Calculated properties

When the point defect Sn_{Si} (site 1 of 2) in Al6La2PtSi4 (space group R-3m) (1 out of 16) is calculated with MS1, the density of states within about 0.4 eV of the Fermi energy is 0.269 states/eV per atom.

When the point defect Sn_{Ga} in GaMoTa2 (space group P4/mmm) (1 out of 8) is calculated with r2SCAN meta-GGA, the density of states within about 0.4 eV of the Fermi energy is 0.529 states/eV per atom.

When Ti3MnRh2 (space group P4/mmm) is calculated with MS-PBEl, the density of states within about 0.4 eV of the Fermi energy is 0.708 states/eV per atom.

When the point defect V_{Zr}⁰ in C3Nb2Zr (space group Immm) (30-atom simulation cell) is calculated with r2SCAN meta-GGA, the density of states within about 0.4 eV of the Fermi energy is 0.266 states/eV per atom.

When As7PTe6 (space group Pm) is calculated with v2-sregTM, the density of states within about 0.4 eV of the Fermi energy is 0.212 states/eV per atom.

We ran rMS-RPBEl on HfK3Nb2O9 (space group P-3m1) and found that its density of states within about 0.4 eV of the Fermi energy is 0.391 states/eV per atom.

When In3AlN3As (space group Pm) is calculated with r²SCAN+rVV10, the density of states within about 0.4 eV of the Fermi energy is 0.132 states/eV per atom.

When the point defect Ga_{Ni} (next to 6 Cu and 6 Ni) in Co2Cu3Ni (space group P3m1) (25% Ga-doped) is calculated with r2SCAN meta-GGA, the density of states within about 0.4 eV of the Fermi energy is 0.648 states/eV per atom, the spin polarisation in the vicinity of the Fermi level is -53.42 %, the net spin magnetisation per cell is 15.65 μ_B and the max. atomic spin moment ms is 1.877 μ_B.

We ran WC on N2TaY (space group R-3m) and found that its density of states within about 0.4 eV of the Fermi energy is 0.334 states/eV per atom.

We ran DFT (PBEsol) on Mo6TaTi (space group P4/mmm) and found that its density of states within about 0.4 eV of the Fermi energy is 0.631 states/eV per atom.

When a neutral Pd-on-Sn antisite in Pd2CuSn (space group P4/mmm) (32-atom cell) is calculated with r2SCAN meta-GGA, the density of states within about 0.4 eV of the Fermi energy is 0.324 states/eV per atom.

We ran SG4 on AuPdSn2Sr (space group Cmme) and found that its density of states within about 0.4 eV of the Fermi energy is 0.433 states/eV per atom.

When As4CaCu8 (space group I4/m) is calculated with r²SCAN+rVV10, the density of states within about 0.4 eV of the Fermi energy is 0.302 states/eV per atom.

When a neutral Pt interstitial in La3Pt2NiZn3 (space group P-62m) (27-atom cell) is calculated with r2SCAN meta-GGA, the density of states within about 0.4 eV of the Fermi energy is 0.588 states/eV per atom.

When BaGa6Ir (space group P4/mmm) is calculated with r²SCAN+SOC, the density of states within about 0.4 eV of the Fermi energy is 0.379 states/eV per atom.

We ran BEEF-vdW on the point defect C_{i}⁰ in FeMoV2 (space group P4/mmm) (32-atom simulation cell) (remark: doubtful: the average over energy may be far from the value at the Fermi level itself, and can even change the other way) and found that its density of states within about 0.4 eV of the Fermi energy is 0.784 states/eV per atom.

When the point defect Pb_{Ag} in Ag2BeSnTe4 (space group I-42m) (1 out of 8) is calculated with DFT-LDA (remark: doubtful: the average over energy may be far from the value at the Fermi level itself, and can even change the other way), the density of states within about 0.4 eV of the Fermi energy is 0.316 states/eV per atom.

We ran HSE06 hybrid DFT on a neutral Ir vacancy (next to 10 Ir and 2 V) in VIr7 (space group Fm-3m) (32-atom cell) and found that its density of states within about 0.4 eV of the Fermi energy is 0.645 states/eV per atom.

When the point defect Si_{Ga} in Co5GaMn4 (space group P4/mmm) (1 out of 4) is calculated with DFT (PBEsol), the density of states within about 0.4 eV of the Fermi energy is 0.777 states/eV per atom, the spin polarisation in the vicinity of the Fermi level is 71.63 %, the net spin magnetisation per cell is 65.5 μ_B and the max. atomic spin moment ms is 2.822 μ_B.

When Fe substituting for Mn in Sc2TiMnSi2 (space group P-4m2) (1 in 4) is calculated with r2SCAN meta-GGA (remark: doubtful), the density of states within about 0.4 eV of the Fermi energy is 0.622 states/eV per atom, the spin polarisation in the vicinity of the Fermi level is -15.00 %, the net spin magnetisation per cell is 4.803 μ_B and the max. atomic spin moment ms is 3.273 μ_B.

When Mo6NbTi (space group Amm2) is calculated with OFR2, the density of states within about 0.4 eV of the Fermi energy is 0.649 states/eV per atom.

When Au2Ba4O (space group I4/mmm) is calculated with revTPSS, the density of states within about 0.4 eV of the Fermi energy is 0.824 states/eV per atom.

When Ga2Mg3PdY3 (space group P31m) is calculated with HSE06 hybrid DFT, the density of states within about 0.4 eV of the Fermi energy is 0.572 states/eV per atom.

When the point defect V_{Te}⁰ (site 2 of 4) in HfNbTe8Zr2 (space group P-1) (24-atom simulation cell) is calculated with r²SCAN+D3(BJ), the density of states within about 0.4 eV of the Fermi energy is 0.392 states/eV per atom.